r2SCAN predicts that Cu1 Ir1 Ni1 Sr1 in R3m, no. 160 has a main component V_zz of the EFG tensor at Ir of 5.36 ×10²¹ V/m², an EFG asymmetry parameter η at the Ir site of 0.00, a modulus of the iridium nuclear quadrupole coupling e²Qq/h of 106 MHz and a highest-frequency Ir NQR line of 52.8 MHz. r2SCAN gives Co1 Ir3 in Pm-3m, no. 221 a main component V_zz of the EFG tensor at Co of -0.55 ×10²¹ V/m², a highest-frequency Co NQR line of 1.19 MHz, a main component V_zz of the EFG tensor at Ir of -9.12 ×10²¹ V/m² and an EFG asymmetry parameter η at the Ir site of 0.02. r2SCAN predicts that Cs3Hg2F7 in I4/mmm has a main component V_zz of the EFG tensor at Hg of -6.34 ×10²¹ V/m², an EFG asymmetry parameter η at the Hg site of 0.00, a modulus of the mercury nuclear quadrupole coupling e²Qq/h of 59.3 MHz and a highest-frequency Hg NQR line of 29.7 MHz. r²SCAN+rVV10 predicts that Au1 Ba2 N1 Rh1 in P4/mmm, no. 123 has a main component V_zz of the EFG tensor at Au of -3.53 ×10²¹ V/m², an EFG asymmetry parameter η at the Au site of 0.00, a modulus of the gold nuclear quadrupole coupling e²Qq/h of 46.6 MHz and a highest-frequency Au NQR line of 23.3 MHz. r2SCAN gives B1 Pd2 Pt4 Y2 in I4/mmm, no. 139 a main component V_zz of the EFG tensor at Pt of -11.6 ×10²¹ V/m² and an EFG asymmetry parameter η at the Pt site of 0.97. r2SCAN gives Y3Mg3PtCuZn in P-6 a main component V_zz of the EFG tensor at Pt of 26.9 ×10²¹ V/m² and an EFG asymmetry parameter η at the Pt site of 0.00. r2SCAN predicts that Ir2 La8 Ru3 in C2/m, no. 12 has a main component V_zz of the EFG tensor at Ir of -18.1 ×10²¹ V/m², an EFG asymmetry parameter η at the Ir site of 0.48, a modulus of the iridium nuclear quadrupole coupling e²Qq/h of 357 MHz and a highest-frequency Ir NQR line of 185 MHz. r²SCAN+rVV10 gives C14H12Cl3N5Os in C2/c, no. 15 a main component V_zz of the EFG tensor at Os of 37.6 ×10²¹ V/m², an EFG asymmetry parameter η at the Os site of 0.72, a modulus of the osmium nuclear quadrupole coupling e²Qq/h of 783 MHz and a highest-frequency Os NQR line of 424 MHz. r²SCAN+rVV10 predicts that platinum ditelluride in Cmcm, no. 63 has a main component V_zz of the EFG tensor at Pt of 9.16 ×10²¹ V/m² and an EFG asymmetry parameter η at the Pt site of 0.91. r²SCAN+rVV10 gives Ba2PtGe in R3m a main component V_zz of the EFG tensor at Pt of 31.7 ×10²¹ V/m² and an EFG asymmetry parameter η at the Pt site of 0.00. r2SCAN predicts that La4PtGa in P21/m has a main component V_zz of the EFG tensor at Pt of 30.9 ×10²¹ V/m² and an EFG asymmetry parameter η at the Pt site of 0.68. r2SCAN gives Ag2 Au2 La1 in I4/mmm, no. 139 a main component V_zz of the EFG tensor at Au of -28.6 ×10²¹ V/m², an EFG asymmetry parameter η at the Au site of 0.00, a modulus of the gold nuclear quadrupole coupling e²Qq/h of 378 MHz and a highest-frequency Au NQR line of 189 MHz. r2SCAN gives Cu1 Pd1 Pt1 Ta1 in I-4m2, no. 119 a main component V_zz of the EFG tensor at Pt of -9.65 ×10²¹ V/m² and an EFG asymmetry parameter η at the Pt site of 0.00. r2SCAN predicts that Ir1 Ni1 Rh2 in Pmmm, no. 47 has a main component V_zz of the EFG tensor at Ir of -1.86 ×10²¹ V/m², an EFG asymmetry parameter η at the Ir site of 0.46, a modulus of the iridium nuclear quadrupole coupling e²Qq/h of 36.8 MHz and a highest-frequency Ir NQR line of 19.0 MHz. r2SCAN gives Ca1 Pd1 Pt1 Si2 in I-4m2, no. 119 a main component V_zz of the EFG tensor at Pt of -3.59 ×10²¹ V/m², an EFG asymmetry parameter η at the Pt site of 0.00 and a main component V_zz of the EFG tensor at Si of -0.61 ×10²¹ V/m². r2SCAN predicts that Pt1 Ru1 in R-3m, no. 166 has a main component V_zz of the EFG tensor at Pt of 4.51 ×10²¹ V/m² and an EFG asymmetry parameter η at the Pt site of 0.00. r2SCAN predicts that ThCr2Si2-type NdIr2Si2 has a main component V_zz of the EFG tensor at Ir of -4.50 ×10²¹ V/m², an EFG asymmetry parameter η at the Ir site of 0.00, a modulus of the iridium nuclear quadrupole coupling e²Qq/h of 88.8 MHz and a highest-frequency Ir NQR line of 44.4 MHz. r2SCAN predicts that Au2 In3 Pt1 Sc2 Y1 in Amm2, no. 38 has a main component V_zz of the EFG tensor at Pt of 19.1 ×10²¹ V/m², an EFG asymmetry parameter η at the Pt site of 0.01, a main component V_zz of the EFG tensor at Au of 27.1 ×10²¹ V/m², an EFG asymmetry parameter η at the Au site of 0.15, a modulus of the gold nuclear quadrupole coupling e²Qq/h of 358 MHz and a highest-frequency Au NQR line of 180 MHz. r2SCAN predicts that CaAuZn in Imm2 has a main component V_zz of the EFG tensor at Au of 15.4 ×10²¹ V/m², an EFG asymmetry parameter η at the Au site of 0.10, a modulus of the gold nuclear quadrupole coupling e²Qq/h of 204 MHz and a highest-frequency Au NQR line of 102 MHz. r2SCAN predicts that Ca2 Ir1 N2 in I4/mmm, no. 139 has a main component V_zz of the EFG tensor at Ir of -69.1 ×10²¹ V/m² and an EFG asymmetry parameter η at the Ir site of 0.00. r²SCAN+rVV10 gives Au1 Pu1 Se3 Tl1 in Cmcm, no. 63 a main component V_zz of the EFG tensor at Au of -15.6 ×10²¹ V/m², an EFG asymmetry parameter η at the Au site of 0.26, a modulus of the gold nuclear quadrupole coupling e²Qq/h of 206 MHz and a highest-frequency Au NQR line of 104 MHz. r2SCAN predicts that Y4IrSe2S in Imma has a main component V_zz of the EFG tensor at Ir of -26.9 ×10²¹ V/m², an EFG asymmetry parameter η at the Ir site of 0.04, a modulus of the iridium nuclear quadrupole coupling e²Qq/h of 530 MHz and a highest-frequency Ir NQR line of 265 MHz. r2SCAN gives CaPt6Al12 in R-3m a main component V_zz of the EFG tensor at Pt of -7.36 ×10²¹ V/m² and an EFG asymmetry parameter η at the Pt site of 0.03. r²SCAN+rVV10 predicts that Ir1 Mn2 S6 in P-1, no. 2 has a main component V_zz of the EFG tensor at Ir of -26.7 ×10²¹ V/m², an EFG asymmetry parameter η at the Ir site of 0.35, a modulus of the iridium nuclear quadrupole coupling e²Qq/h of 526 MHz and a highest-frequency Ir NQR line of 268 MHz.